Calculated properties

tetragonal silver beryllium tin selenide Ag2BeSnSe4 (I-42m) by r²SCAN+rVV10 -> electron effective mass 0.09 m_e
monoclinic bismuth chromium fluoride BiCrF5 (C2/c) by r²SCAN+U -> electron effective mass 2.00 m_e
YFe2CmO6 (Pmc21) by r²SCAN+U -> electron effective mass 5.90 m_e
BeZnSi2P4 (I-4) by DFT-r2SCAN -> electron effective mass 0.37 m_e
rhombohedral sodium thallium aluminum chloride NaTlAl2Cl8 (R-3) by r²SCAN+rVV10 -> electron effective mass 2.10 m_e
monoclinic C18H15BrO3 (P21) by r²SCAN+rVV10 -> electron effective mass 7.20 m_e
tetragonal radium iron selenide RaFe2Se4 (I4/m) by r²SCAN+rVV10 -> electron effective mass 2.50 m_e
triclinic C24H40N2O12 (P-1) by r²SCAN+rVV10 -> electron effective mass 41.00 m_e
monoclinic B4PoO8 (C2/c) by DFT-r2SCAN -> electron effective mass 2.90 m_e
tetragonal In2BePo4 (I-4) by r²SCAN+rVV10 -> electron effective mass 0.07 m_e
orthorhombic SnLa2O2Se3 (Pnma) by DFT-r2SCAN -> electron effective mass 0.49 m_e
cubic potassium dodecahydro-closo-dodecaborate (K2B12H12) (Fm-3) by DFT-r2SCAN -> electron effective mass 0.58 m_e
triclinic C15H13N3O2 (P-1) by r²SCAN+rVV10 -> electron effective mass 6.50 m_e
monoclinic InSiS3 (C2/m) by r²SCAN+rVV10 -> electron effective mass 0.48 m_e
HgMn5Cl12 (C2/m) by r²SCAN+U+rVV10 -> electron effective mass 2.60 m_e
triclinic ruthenium molybdenum selenide RuMo2Se4 (P-1) by DFT-r2SCAN -> electron effective mass 0.74 m_e
CsK2InCl4 (P2/m) by r²SCAN+rVV10 -> electron effective mass 0.78 m_e
CeHg3Se2F6 (C2/m) by r²SCAN+rVV10 -> electron effective mass 22.00 m_e
CsLiHgBr4 (P21/m) by r²SCAN+rVV10 -> electron effective mass 0.60 m_e
C24H20Cl2O2 (P-1) by r²SCAN+rVV10 -> electron effective mass 3.80 m_e
monoclinic sodium nickel manganese oxide Na2NiMn2O6 (C2/m) by r²SCAN+U -> electron effective mass 3.00 m_e
tetragonal Re2Tl3NBr10 (I4/mmm) by r²SCAN+rVV10 -> electron effective mass 3.70 m_e
Ag4CdSi2S7 (Cc) by DFT-r2SCAN -> electron effective mass 0.25 m_e
orthorhombic C4H6FeO6 (P212121) by r²SCAN+U+rVV10 -> electron effective mass 17.00 m_e
clinopyroxene ZnCaGe2O6 (C2/c) by DFT-r2SCAN -> electron effective mass 0.37 m_e
cubic potassium uranium tantalum oxide K4UTa3O12 (Im-3m) by r²SCAN+U -> electron effective mass 1.00 m_e
monoclinic Cu2Na2PoO6 (C2/m) by DFT-r2SCAN -> electron effective mass 0.76 m_e
monoclinic K3MnCO7P (P21/m) by r²SCAN+U -> electron effective mass 0.56 m_e
CaBiGaB2O7 (Cmm2) by DFT-r2SCAN -> electron effective mass 0.96 m_e
GeS2F12 (Pnnm) by r²SCAN+rVV10 -> electron effective mass 3.20 m_e
trigonal zinc manganese chloride ZnMnCl6 (P-31m) by r²SCAN+U+rVV10 -> electron effective mass 17.00 m_e
rhombohedral rubidium cerium telluride RbCeTe2 (R-3m) by r²SCAN+rVV10 -> electron effective mass 18.00 m_e